When Hf2Ti2C3 [C2/m] is calculated with r2SCAN, the calculated band gap Eg is 0.0 eV. When C6H10S2 [P2_1/c] (under biaxial strain of -0.75% in the (001) plane) is calculated with r2SCAN+D3(BJ) (remark: doubtful), the me* is 0.80 m_0. When Ir3Pd3PtFe [Pmm2] is calculated with LDA, the N(E) within ~0.2 eV of EF is 1.162 states/eV per atom, the spin polarization near the Fermi level is -1.08 % and the maximum spin magnetic moment on a single atom is 2.868 Bohr magnetons. We ran LDA on InGaAs2 [P3m1] and found that its calculated band gap Eg is 0.0 eV. Experimentally, Ga0.5In0.5As (alloy, F-43m) has a band gap of 0.75 eV. We ran PBEsol on SnSc2YC [P4/mmm] (remark: without LO-TO splitting) and found that its highest Γ-point phonon frequency is 503 cm^-1. When ordered BaMgAl0.25Ga0.75 [I4mm] is calculated with r2SCAN, the average volume per atom is 31 Å3/atom. We ran PBEsol on Al4Fe5Mn [P4/mmm] (remark: doubtful) and found that its volumetric mass density is 6.505 g cm⁻³, its ⟨dNN⟩ is 2.432 angstrom, its unit cell dimension a is 2.817 angstrom, its lattice constant c is 14.23 angstrom and its avg. 1NN shell distance (Fe site) is 2.530 angstrom. When ordered BaAu2SnSe0.5S2.5Te [P1] is calculated with PBEsol, the formation energy per atom is -0.7 eV per atom. When V3Ca2O8 [C2/m] is calculated with r2SCAN, the average volume per atom is 12 Å3/atom. We ran r2SCAN on SnCu5 [Cmmm] and found that its average volume per atom is 13 Å3/atom. When K4Mg4As2BiSb [I4mm] is calculated with HSE06, the calculated Eg^dir is 1.463 eV. When cubic double perovskite NbScPb2O6 is calculated with PBEsol, the formation energy per atom is -2.3 eV per atom. We ran r2SCAN on ordered Hf0.25Zr0.25Ti0.5O2 [Cm] (under biaxial strain of -2.4% in the (001) plane) and found that its maximum distance from Zr to its first-shell neighbors is 2.153 angstrom and its strain perpendicular to the (001) plane is 2.674 %. We ran PBEsol on TiZnCu2S4 [Pmn2_1] and found that its calculated Eg^dir is 0.918 eV. When MoW2Se3Te3 [P3m1] (at 4 GPa) is calculated with r2SCAN-L, the calculated band gap Eg is 0.0 eV. When InMnNb [P6_3/mmc] is calculated with LDA, the wavenumber of the lowest-lying optical phonon at the Brillouin zone centre (negative if imaginary) is 19.17 cm^-1.